Compound  Space group  System  Method  Remark  Result
MgYSc(100) surface  P4/nmm  8.4 Å thick film  WC  -  WF 2.48 eV
Au4Ag3In2(001) surface  C2/m  8.4 Å thick film  rev-vdW-DF2  -  electronic density of states near the Fermi level (within about 0.2 eV) 0.369 states/eV per atom
ilmenite-type CdSnO3  -  Ir substitutional on Cd (Ir(Cd)), substitution level 1/8  r2SCAN  -  length of lattice vector a 5.488 angstrom; unit cell dimension c 14.82 angstrom; mean dopant–neighbour distance over the 6 closest atoms 2.135 angstrom; volumetric strain based on volume per atom -0.872 %
Ta7Nb5  Cmmm  Ti substitutional on Nb (Ti(Nb)) (site 3 of 3), substitution level 1/10  PET-MAD-S 1.6 (machine-learned potential)  -  ΔE_sub 0.09 eV
Rb2H2SeO2Cl4  Cmc21  S substitutional on O (S(O)) (3-fold site), substitution level 1/8  MVS  -  theoretical largest spacing between adjacent energy levels near the Fermi level 3.027 eV; theoretical E_LUMO − E_HOMO 3.027 eV
Fe4Pt4Ni(100) surface  I4/mmm  4.0 Å thick film  PBEsol  -  WF 4.98 eV
CaMg2Rh  Cmcm  neutral Rh antisite on the Mg site (Rh(Mg)), pure-element reservoirs, 32-atom supercell  rev-vdW-DF2  doubtful: it includes the strain energy of another functional's geometry  energy of formation 0.78 eV
orthorhombic CaTiO3  -  Ag substitutional on Ti (Ag(Ti)), substitution level 1/8  MACE-MPA-0 (machine-learned potential)  -  ΔE_sub 10.59 eV
CrAsTe  Pca21  -  SCAN+rVV10  doubtful  effective mass of electrons 1.46 m0
TaWSi  -  slab cut parallel to the (010) plane, ~9 Å slab cut parallel to {100} of the tetragonal parent structure, with Nb occupying the outermost Ta sites  r2SCAN  -  electronic density of states near the Fermi level (within about 0.2 eV) 0.807 states/eV per atom
Ni5Al(10-10) surface  P-62m  11.2 Å thick film  HSE06  doubtful: it includes the strain energy of another functional's geometry  surface energy per unit area 1.68 J/m2
Ni5Au  Cmmm  -  SevenNet-0 (machine-learned potential)  -  shear modulus (VRH average) 52.44 GPa; aggregate Young's modulus Y (VRH) 144.9 GPa; VRH Poisson's ratio 0.381; longitudinal sound speed in the polycrystalline material 4.919 km/s; v_t (polycrystal) 2.154 km/s; Debye temperature derived from elastic moduli 316.2 K
Cd2OS  P3m1  neutral missing O atom (v(O)), 36-site supercell  r2SCAN  -  theoretical largest spacing between adjacent energy levels near the Fermi level 0.979 eV; theoretical E_LUMO − E_HOMO 0.979 eV
La3ScAs4Te4  Pm  -  MACE-MPA-0 (machine-learned potential)  -  formation enthalpy -1.22 eV atom⁻¹
Ti3WAl2C2  P3m1  -  MACE-MPA-0 (machine-learned potential)  -  compression modulus 173 GPa
AlB5N6(100) surface  C2  7.9 Å thick film  r2SCAN+rVV10  -  theoretical band gap 2.67 eV